When a gain peak (mostly the O-H stretch of weakly hydrogen-bonded OH bonded to Si) in the infrared difference spectrum (after less before, reacting groups only, field normal to the surface, 20 cm-1 line width) of the step O-SiMe3* + MoO2Cl2 → O-MoO2Cl* + SiMe3Cl (earlier: SiMe3(NMe2) binds at O-H and loses NMe2 as HNMe2) on α-cristobalite SiO₂(101) slab bearing 4.9 single silanols (≡Si-OH) per square nanometer of surface (in-plane cell area of 1.6 nm²) is calculated with r2SCAN+rVV10 (remark: not checked against measurements; the product may have lower forms), the integrated absorption intensity A gained per cell, as for one IR line of equal height is 3.4 km/mol.